Compound	Symmetry	Case	Functional	Remark	Result
α-cristobalite germanium dioxide	-	lead-for-germanium substitution, 1 out of 8	DFT-r2SCAN	-	substitution energy 3.56 eV
Ba2Si3	Cmcm	-	GAM	doubtful: it includes the strain energy of another functional's geometry	formation energy -0.09 eV/atom
monoclinic YScTa2Ir4Sb3P	Pm, No. 6	-	DFT-HSE06	-	formation energy -0.96 eV/atom
rhombohedral Mg2Zn3S4Te (11-20)	R3m, No. 160	5.9 Å thick film	HSE12+SOC	-	calculated band gap 3.37 eV
cubic K3ReH6	Fm-3m, No. 225	-	DFT-HSE06	-	calculated gap between filled and empty levels 1.475 eV; largest spin moment on one atom 0.735 μB
cubic TiNi4Au	F-43m, No. 216	neutral antisite nickel on the titanium sublattice, 24-atom simulation cell, with respect to the elemental phases	DFT-HSE06	doubtful: it includes the strain energy of another functional's geometry	formation energy 1.82 eV
monoclinic CdZn7S6Te2	Cm, No. 8	neutral lithium at an interstitial site, 32-atom simulation cell, with respect to the elemental phases	DFT-HSE06	doubtful: it includes the strain energy of another functional's geometry	formation energy 0.93 eV
trigonal Ac2SiBr2	P-3m1, No. 164	two-dimensional (2D) nanosheet, layer count 1	r2SCAN+D3(BJ)-ATM	-	ionization energy 4.75 eV
Sr2PdCuAs4	-	(110) thin film, around 8 Å in thickness, indices relative to the ordered structure's axes, outermost Pd exchanged for Pt	DFT-HSE06	-	density of states within about 0.2 eV of the Fermi level 0.339 states/eV per atom
FeRh2Sn	I4/mmm	(100) surface, 4.1 Å film	DFT-PBEsol	-	work function 4.70 eV
MgCo2P2	I4/mmm	In substituting for Mg, 1 in 5	DFT-HSE06	-	density of states within about 0.4 eV of the Fermi level 0.412 states/eV per atom
tetragonal Ga4N2AsSb	P-4m2, No. 115	tellurium-for-antimony substitution, 1 out of 4	PET-OMat-S (machine-learned potential)	-	substitution energy -0.17 eV